Calculated properties

Compound & System & Method & Remark & Result \\
\hline
amorphous Si3N4 with surface densities of 4.3 NH2 and 4.3 NH per nm² & reaction [C11H19O2]* + HfCl4 → Cl* + [C11H19O2]HfCl3 at a full inhibitor layer of 2,2,6,6-tetramethyl-3,5-heptanedione (enol) (bound by Hthd + NH2* → C11H19O2* + NH3; 1.7 per nm²), less one molecule per cell,, surface cell area 1.16 nm², p = 10 Pa & transition-state theory on HSE06-D3(BJ)//r²SCAN+rVV10 & not checked against measurements; its edge-sharing tetrahedra may be unusually reactive; one patch of a glass that a learned potential made; the reference layer relaxed to a lower form; the slab has a lower form; with estimated vibrations & log10 of the site-normalized net reaction rate in s⁻¹ at 150 °C, with competing channels neglected -19.7; log10 of the site-normalized net reaction rate in s⁻¹ at 250 °C, with competing channels neglected -13.4; log10 of the site-normalized net reaction rate in s⁻¹ at 350 °C, with competing channels neglected -9.2 \\
bare W(110) & reaction Hf(NMe2)4 → C8H23HfN4* + H* (by C-H scission; Hf(NMe2)4 = tetrakis(dimethylamido)hafnium) at a full inhibitor layer of butyl(dimethylamino)dimethylsilane (bound by SiMe2(nBu)(NMe2) → SiC8H20N* + ½ H2; 2.0 per nm²), 1.48 nm² cell, gas at 10 Pa & transition-state theory on optB88-vdW//r²SCAN+rVV10 & not checked against measurements; an unconfirmed saddle; assumes that the H is carried off; the inhibitors move aside, over an unknown barrier; with estimated vibrations & log10 of the site-normalized net reaction rate in s⁻¹ at 150 °C, with competing channels neglected -10.4; log10 of the site-normalized net reaction rate in s⁻¹ at 250 °C, with competing channels neglected -9.7; log10 of the site-normalized net reaction rate in s⁻¹ at 350 °C, with competing channels neglected -9.2 \\
methylated amorphous SiO2 (a model of SiOCH), with 2.8 Si-CH3 and 1.4 OH per nm² & reaction O-H* + Ru(EtCp)2 → O-Ru(EtCp)* + EtCpH (Ru(EtCp)2 = bis(ethylcyclopentadienyl)ruthenium) at a full inhibitor layer of butyl(dimethylamino)dimethylsilane (bound by SiMe2(nBu)(NMe2) + H* → SiC6H15* + C2H7N; 0.7 per nm²), 1.45 nm² cell, gas at 10 Pa & transition-state theory on optB88-vdW//r²SCAN+rVV10 & not checked against measurements; one patch of a glass that a learned potential made; the slab may have a lower form; with estimated vibrations & log10 of the site-normalized net reaction rate in s⁻¹ at 150 °C, with competing channels neglected -24.1; log10 of the site-normalized net reaction rate in s⁻¹ at 250 °C, with competing channels neglected -18.9; log10 of the site-normalized net reaction rate in s⁻¹ at 350 °C, with competing channels neglected -15.2 \\
amorphous Al2O3 surface with an OH density of 7.2 nm⁻² & reaction [C2H5S]* + MoCl5 → Cl* + [C2H5S]MoCl4 at a full inhibitor layer of ethanethiol (bound by EtSH + OH* → C2H5S* + H2O; 4.5 per nm²), less one molecule per cell,, surface cell area 1.11 nm², p = 10 Pa & transition-state theory on r²SCAN+rVV10 & not checked against measurements; from a constrained structure, not a true saddle; one patch of a glass that a learned potential made; the slab has a lower form; with estimated vibrations & log10 of the site-normalized net reaction rate in s⁻¹ at 250 °C, with competing channels neglected 3.8; log10 of the site-normalized net reaction rate in s⁻¹ at 400 °C, with competing channels neglected 2.9; log10 of the site-normalized net reaction rate in s⁻¹ at 550 °C, with competing channels neglected 2.1 \\
bare ruthenium(0001) & reaction [C4H7O]* + Hf(NMe2)4 → NMe2* + [C4H7O]Hf(NMe2)3* (Hf(NMe2)4 = tetrakis(dimethylamido)hafnium) at a full inhibitor layer of butanal (bound by butanal → C4H7O* + ½ H2; 3.8 per nm²), less one molecule per cell,, surface cell area 1.57 nm², p = 10 Pa & transition-state theory on rev-vdW-DF2//r²SCAN+rVV10 & not checked against measurements; from a constrained structure, not a true saddle; the product can fall back, so it assumes a further step that takes 1 s; with estimated vibrations & log10 of the site-normalized net reaction rate in s⁻¹ at 150 °C, with competing channels neglected -5.8; log10 of the site-normalized net reaction rate in s⁻¹ at 250 °C, with competing channels neglected -6.3; log10 of the site-normalized net reaction rate in s⁻¹ at 350 °C, with competing channels neglected -8.1 \\
amorphous HfO2 surface with an OH density of 6.7 nm⁻² & reaction O-[C4H12NSi]* + Hf(NMe2)4 → O-Hf(NMe2)3* + [C4H12NSi]NMe2 (Hf(NMe2)4 = tetrakis(dimethylamido)hafnium) at a full inhibitor layer of bis(dimethylamino)dimethylsilane (bound by SiMe2(NMe2)2 + H* → SiC4H12N* + C2H7N; 1.7 per nm²), surface cell area 1.19 nm², p = 10 Pa & transition-state theory on r²SCAN+rVV10 & not checked against measurements; a higher saddle may lie on the way; an unconfirmed saddle; one patch of a glass that a learned potential made; other bonds change too; with estimated vibrations & log10 of the site-normalized net reaction rate in s⁻¹ at 150 °C, with competing channels neglected -20.4; log10 of the site-normalized net reaction rate in s⁻¹ at 250 °C, with competing channels neglected -17.9; log10 of the site-normalized net reaction rate in s⁻¹ at 350 °C, with competing channels neglected -16.3 \\